DFT results

ZrTiZn4 (space group F-43m) was studied in PBEsol (remark: without LO-TO splitting), where its ω_max(Γ) equals 301 cm⁻¹.
delafossite copper indium oxide (space group R-3m) was studied in evGW@r2SCAN, where its calculated band gap equals 2.11 eV.
CoNi2MgC (space group P4/mmm) was studied in OFR2, where its mean density of states in a window of roughly ±0.4 eV centred on EF equals 0.643 states/eV per atom.
Co3Si (space group P63/mmc) was studied in GFN1-xTB (tight binding), where its average volume per atom equals 10.5 Å³ per atom.
Within LDA, HfPt2Ga (space group P63/mmc) (+1.5% biaxial strain in the (11-20) plane, other dimensions held) is found to have a mean density of states in a window of roughly ±0.2 eV centred on EF of 0.447 states/eV per atom.
Within GAM, ordered In1.5Ga0.5NAs (space group Cm) is found to have an E_form of 0.18 eV per atom.
Within PBEsol, NiZnAs (space group F-43m) is found to have an elastic constant C44 of 35.20 GPa, a direction-averaged Drude plasma frequency of 6.323 eV, an orientation-averaged ρλ product of 9.602 10⁻¹⁶ Ω m², a ν (Hill average) of 0.384, an aggregate compressional wave velocity VP of 4.744 km s⁻¹ and a transverse elastic wave velocity in the polycrystal of 2.056 km s⁻¹.
copper aluminum diselenide (CuAlSe2) (space group Pm) (at 0.5 GPa) was studied in vdW-DF2 (remark: without LO-TO splitting), where its ω_max(Γ) equals 338 cm⁻¹.
Na2BaSiTe4 (space group I-42m) was studied in r2SCAN, where its E_form equals -1.03 eV per atom.
CuAuCdSiTe4 (space group I-4) was studied in r2SCAN+D3(BJ), where its average volume per atom equals 28.8 Å³ per atom.
Within HISS, Sr2Au3Pb (space group R-3m) is found to have an average volume per atom of 25.2 Å³ per atom.
PbSeS (space group Pmn21) was studied in AM05, where its average volume per atom equals 29.6 Å³ per atom.